Simulation summary

| Crystal | Space group | Case | Method | Remark | Result |
|---|---|---|---|---|---|
| In2O3(111) (bixbyite, Ia-3, clean surface) | - | etch step SF4(g) → F (on 2 In) + SF3 (on 1 O) (SF4 breaking its S-F bond), 1.78 nm² surface cell | HSE06-D3(BJ)//r2SCAN+rVV10 | - | calculated gap between the highest occupied and lowest unoccupied levels of the thin slab before reaction, including surface states 2.35 eV; vacuum-referenced highest occupied eigenvalue of the slab prior to the step -7.22 eV; LUMO level of the slab before the etch step (E_vac = 0) -4.87 eV; calculated gap between the highest occupied and lowest unoccupied levels of the thin slab with adsorbed products, including surface states 2.39 eV |
| adsorbed N2H4 on Me-amd-precovered (2.5 nm⁻²) Ir(111) | - | 1.61 nm² cell, Me-amd: N,N'-dimethylacetamidinate | RPBE//rev-vdW-DF2 | the same calculation in rev-vdW-DF2 missed its lab check on clean surfaces; the clean surface's cell may differ in width | change in adsorption energy relative to the clean surface (positive = weaker binding) 0.39 eV |
| aqueous cleavage of the Si-C bond of SiF3-CH=CH2 (a cluster model of a low-k film, as made or after a plasma) by HF | - | explicit solvation by 3 further H2O, 1 mol dm⁻³ etchant, by an associative mechanism | r2SCAN-D4/SMD//B3LYP-D4 | this method missed its lab check; in ωB97M-V/SMD it lies below a neighboring minimum, so is no barrier from that side | ΔG‡(TS1) vs. separated reactants (Si–F formation + H transfer, 25 °C) 28.6 kJ mol⁻¹ |
| the gas-phase protolysis SiCl(CH3)3 + CH3C(O)OH → SiCl(CH3)2(OC(CH3)(O)) + CH4 | - | - | transition-state theory with Eckart tunneling on r2SCAN-D4//ωB97X-D3(BJ) | the same calculation in ωB97M-V missed its lab check on rates | log₁₀ of the second-order rate constant (cm³ molecule⁻¹ s⁻¹) in the infinite-pressure limit at 100 °C -33.5; log₁₀ of the second-order rate constant (cm³ molecule⁻¹ s⁻¹) in the infinite-pressure limit at 200 °C -29.8; log₁₀ of the second-order rate constant (cm³ molecule⁻¹ s⁻¹) in the infinite-pressure limit at 300 °C -27.3; log₁₀ of the second-order rate constant (cm³ molecule⁻¹ s⁻¹) in the infinite-pressure limit at 400 °C -25.5 |
| Co (cobalt) | P6_3/mmc | sheared along [0001] on (11-20), cell otherwise free to relax | PBEsol | past the first instability in PBEsol | net magnetic moment of the 2-atom cell under a shear strain of 12.2% 3.17 μB; net magnetic moment of the 2-atom cell under a shear strain of 14% 3.18 μB; net magnetic moment of the 2-atom cell under a shear strain of 15.5% 3.19 μB; net magnetic moment of the 2-atom cell under a shear strain of 17.5% 3.2 μB; net magnetic moment of the 2-atom cell under a shear strain of 21% 3.23 μB |
| bare α-Al2O3(0001) treated so that O is replaced by 2 Cl (5.1 per nm²) | - | recoil ejection of AlCl from the surface, kick along the outward normal to the group fragment of 1 Al and 1 Cl as a whole with ligands that it shared with its neighbours, which has 2 Al-O, 2 Al-Cl and 1 Cl-Al bonds to the surface and whose Al lies 4.32 Å below the highest atom, 1.37 nm² cell at 0 K, one trajectory after a recoil of 9.972 eV, the departing fragment being the kicked atoms with any ligands that hung on them, less any that have broken away | r2SCAN molecular dynamics | may be off, as the trajectory didn't conserve energy well | inward force on the departing fragment at 9.49 fs 5.21 eV/Å; inward force on the departing fragment at 21.61 fs 4.86 eV/Å; inward force on the departing fragment at 35.12 fs 3.76 eV/Å; inward force on the departing fragment at 53.47 fs 3.41 eV/Å; inward force on the departing fragment at 87.62 fs -0.43 eV/Å; inward force on the departing fragment at 124.42 fs 0.22 eV/Å |
| (01-12)-oriented Al3Ir surface | P6_3/mmc | Na3As structure, slab thickness 16.0 Å, relaxed in a 1×1 cell, interlayer spacing 0.89 Å at the cut, mixed Ir–Al termination on both surfaces, Al at a depth of 0.50 Å from the outermost atom | r2SCAN | - | z − z_bulk (z along the outward surface normal) 0.24 Å; magnitude of the lateral shift from the unrelaxed bulk position 0.35 Å; q_Bader 1.81 e; shortest Al-Ir interatomic distance 2.426 Å |
| CuAl2 | I4/mcm | randomly placed Hf atoms on Al sites, 2.9 per 100 lattice sites, or 4% of the Al sites | LDA on PBEsol geometries | many defects may have changed form on relaxing | Fermi-level DOS per atom 0.34 states/(eV atom) |